formula  system  functional  remark  Rh 3d5/2 XPS peak position on a Fermi-referenced binding-energy scale calibrated with one measured line [eV]  Rh 3d5/2 chemical shift referenced to the substrate's own Rh 3d5/2 line [eV]  ΔBE_initial(Rh 3d5/2) vs. substrate peak [eV]  final-state term of ΔEB(Rh 3d5/2) relative to the substrate peak [eV]
uncovered (111) face of rhodium  surface Rh atom (bonded to H and 9 Rh, and to Si of the adsorbate; 0.1 Å above the adsorbate-free surface's top heavy atom; one of 2 alike) beside reacted SiH3 (split into SiH (on Rh) and 2 × H (on Rh)), coverage 1.01 per nm²  r²SCAN ΔSCF on r²SCAN+rVV10 geometries  its lab check passed, but had no case like this; other products may be lower  307.05  -0.17  -0.42  0.25